Simulation summary

- rhombohedral TiSc2CaO6 [No. 146], electrons in the conduction band: HSE06 with spin–orbit coupling (remark: The electrons are so heavy that they may hop rather than move in bands, which the calculation assumes) Seebeck coefficient S at T = 900 K and doping concentration 1e+18 cm⁻³ -908 μV K⁻¹, Seebeck coefficient S at T = 900 K and doping concentration 1e+19 cm⁻³ -710 μV K⁻¹, Seebeck coefficient S at T = 900 K and doping concentration 1e+20 cm⁻³ -511 μV K⁻¹, Seebeck coefficient S at T = 900 K and doping concentration 1e+21 cm⁻³ -311 μV K⁻¹
- orthorhombic Mg2BO3F [No. 62], hole carriers: HSE06 with spin–orbit coupling (remark: The holes are so heavy that they may hop rather than move in bands, which the calculation assumes) Seebeck coefficient S at T = 300 K and doping concentration 1e+18 cm⁻³ 824 μV K⁻¹, Seebeck coefficient S at T = 300 K and doping concentration 1e+19 cm⁻³ 626 μV K⁻¹, Seebeck coefficient S at T = 300 K and doping concentration 1e+20 cm⁻³ 427 μV K⁻¹, Seebeck coefficient S at T = 300 K and doping concentration 1e+21 cm⁻³ 227 μV K⁻¹
- rhombohedral IrAlF6 [No. 148], at 300 K: r2SCAN phonon frequency below which 50% of the heat is carried 65 cm-1, phonon frequency below which 90% of the heat is carried 187 cm-1
- rhombohedral RhSmSr3O6 [No. 167]: r2SCAN high-frequency relative permittivity 4.51, phonon contribution to the static permittivity 9.57, refr. index 2.12, birefringence 0.206, below-gap reflectance 0.130, optical polarizability 20.5 Å³ per formula unit
- monoclinic Sr4LaO10B3 [No. 8], electrons in the conduction band: HSE06 with spin–orbit coupling Seebeck coefficient S at T = 300 K and doping concentration 1e+18 cm⁻³ -416 μV K⁻¹, Seebeck coefficient S at T = 300 K and doping concentration 1e+19 cm⁻³ -225 μV K⁻¹, Seebeck coefficient S at T = 300 K and doping concentration 1e+20 cm⁻³ -77 μV K⁻¹, Seebeck coefficient S at T = 300 K and doping concentration 1e+21 cm⁻³ -22 μV K⁻¹
- monoclinic PaYSe4 [No. 12], at 600 K: r2SCAN+rVV10 median speed of the phonons responsible for heat conduction along the hardest heat-flow direction 1.2 km s⁻¹, median relaxation time of heat-carrying phonons along the lowest-κ direction 26 ps
- tetragonal In2AgSbTe2 [No. 119], hole carriers: r2SCAN with spin–orbit coupling (remark: The undoped crystal's own electrons and holes change the coefficient by 10 μV/K or more up to 10¹⁹ per cm³ at 300 K, up to 10¹⁹ at 600 K and up to 10²⁰ at 900 K, and the second set's often at heavier doping and lower temperature too. Those values, of which some even have their sign reversed, hang on the gap, and on giving electrons and holes the same relaxation time. r2SCAN usually makes a gap too narrow. HSE06 gives these bands a gap of 0.28 eV) Seebeck coefficient S at T = 600 K and doping concentration 1e+18 cm⁻³ -47 μV K⁻¹, Seebeck coefficient S at T = 600 K and doping concentration 1e+19 cm⁻³ 138 μV K⁻¹, Seebeck coefficient S at T = 600 K and doping concentration 1e+20 cm⁻³ 162 μV K⁻¹, Seebeck coefficient S at T = 600 K and doping concentration 1e+21 cm⁻³ 62 μV K⁻¹
- trigonal AlSiCN [No. 156]: r2SCAN mean atomic volume 10.4 Å³/atom